Simulation summary

LAK on r²SCAN geometries run on amorphous InGaZnO4 quenched at 270 K/ps, O atom (bonded to 1 In and 2 Ga at 1.84 to 2.12 Å), non-defective cell, melt-quench realization 4 (remark: such values missed their lab check; a learned potential made the glass) finished: C_Q(¹⁷O) = 4.70 MHz